First-principles data

Ru₂Al₃ (I4/mmm), one N atom captured by the Al monovacancy, minimum-energy V_Al site, local environment of N: 1 Al, 4 Ru by r²SCAN => nearest N–Al separation 1.97 Å, nearest N–Ru separation 2.05 Å, d(N–V_Al) with the vacancy at the nearest ideal Al site 1.07 Å
Al (Fm3̄m), Mn_Al + N_i defect complex, supercell of 108 sites, pair distance 4.33 Å, 1 shared host neighbour, N with 4 neighbouring Al by r²SCAN => nearest N–Al separation 1.85 Å
TiAl (P4/mmm), interstitial N (Nᵢ), lowest-energy site, N coordinated by 2 Al and 4 Ti by r²SCAN (remark: run without spin, though r2SCAN would give the crystal moments) => nearest N–Al separation 2.04 Å, nearest N–Ti separation 2.06 Å, N offset from the nearest ideal Ti position 1.99 Å
AuAl₂ (Fm3̄m), Nᵢ diffusion, highest saddle point along the three-dimensional migration path, N adjacent to 2 Al and 1 Au by r²SCAN => nearest N–Al separation 1.80 Å, nearest N–Au separation 2.23 Å, N offset from the nearest ideal Al position 1.53 Å, site-to-site distance d for the N jump 0.96 Å
IrAl (Pm3̄m), one N atom captured by the Al monovacancy, N coordinated by 3 Al and 2 Ir by r²SCAN (remark: the real crystal is probably full of vacancies, unlike this ideal one) => nearest N–Al separation 1.85 Å, nearest N–Ir separation 1.95 Å, distance from N to the nearest occupied ideal Ir lattice site 1.53 Å, shortest N–V_Al distance 2.4 Å
RhAl (Pm3̄m), Nᵢ diffusion, highest saddle point along the three-dimensional migration path, N adjacent to 2 Al and 2 Rh by r²SCAN => nearest N–Al separation 1.84 Å, nearest N–Rh separation 1.98 Å, N offset from the nearest ideal Rh position 1.59 Å, site-to-site distance d for the N jump 1.40 Å
NiAl (Pm3̄m), interstitial N (Nᵢ), additional low-energy N_i geometry, neighbours Al ×2 and Ni ×4, nearest pristine-lattice Al site at 1.43 Å by r²SCAN => nearest N–Al separation 1.78 Å, nearest N–Ni separation 2.01 Å